{"compound": "NiSi2P3", "space_group": "Imm2", "system": "+3% uniaxial strain along [100], other dimensions held", "method": "PBEsol", "computed energy gap [eV]": 0.00}
{"compound": "Nb5HfC3N3", "space_group": "P3m1", "method": "MACE-MPA-0 (machine-learned potential)", "elastic stiffness constant C44 [GPa]": 150.2, "Voigt-Reuss-Hill Poisson ratio ν_VRH": 0.291, "longitudinal sound velocity vl (polycrystalline) [km/s]": 7.815, "polycrystalline transverse sound velocity [km/s]": 4.244, "Debye temperature ΘD from the average sound velocity [K]": 628.4}